{"compound": "Cu3(SeO3)2F2", "space_group": "C2/m", "method": "r²SCAN+U+rVV10", "nearest-neighbour Se–O distance [Å]": 1.67, "nearest-neighbour Cu–F distance [Å]": 1.86, "nearest-neighbour Cu–O distance [Å]": 1.95}
{"compound": "TmNi4Au", "space_group": "F-43m", "method": "r²SCAN", "local magnetic moment on Tm excluding 4f moments [μB]": -0.06, "local magnetic moment on Ni excluding 4f moments [μB]": 0.40}